Computed values

CdBeS₂ [No. 29]
functional: r2SCAN+rVV10
compression modulus: 78 GPa

CoPt₄ [No. 139]
functional: GGA-PBEsol
compression modulus: 274 GPa

Li2CaO2 [P-3m1]
functional: r²SCAN
compression modulus: 99 GPa

MgTiMo(PO₄)₃ [No. 161]
functional: r2SCAN+U+rVV10
compression modulus: 133 GPa

Y8Zr4Co5Al [Immm]
functional: r²SCAN
compression modulus: 68 GPa

KZnSiO₂(BO₃) [No. 19]
functional: r²SCAN
compression modulus: 42 GPa

Ta₆PdPo [No. 63]
functional: r²SCAN
compression modulus: 129 GPa

Na₄Mg₃CdH₁₂ [No. 14]
functional: r²SCAN
compression modulus: 41 GPa

BaAc9Ge2S8 [P4/nmm]
functional: r²SCAN
compression modulus: 66 GPa

NaCdInI3Br [Pnma]
functional: r²SCAN
compression modulus: 17 GPa

Ta₃Co₂Au₃ [No. 123]
functional: r²SCAN
compression modulus: 183 GPa

Ta6Ni8Be15 [Fm-3m]
functional: r²SCAN
compression modulus: 200 GPa

MgIrGa [No. 62]
functional: GGA-PBEsol
compression modulus: 117 GPa

Y2Se3 [Pnma]
functional: r2SCAN+rVV10
compression modulus: 74 GPa

Y2(CN2)3 [C2/m]
functional: r²SCAN
compression modulus: 109 GPa

CaThB4C2 [R-3m]
functional: r²SCAN
compression modulus: 138 GPa

TlGa₃(BO₃)₄ [No. 14]
functional: r2SCAN+rVV10
compression modulus: 194 GPa

PbPtI₆ [No. 163]
functional: r2SCAN+rVV10
compression modulus: 14 GPa

ZnSc₂Ga₂O₇ [No. 186]
functional: r²SCAN
compression modulus: 193 GPa

BeSiAsP [No. 9]
functional: r²SCAN
compression modulus: 92 GPa

Ta₂HS [No. 129]
functional: r2SCAN+rVV10
compression modulus: 146 GPa

Ca₂Ta₃N₆ [No. 12]
functional: r²SCAN
compression modulus: 182 GPa

ZrMnSi [P4/nmm]
functional: r²SCAN
compression modulus: 128 GPa

GaAl₅Sb₆ [No. 157]
functional: r2SCAN+rVV10
compression modulus: 57 GPa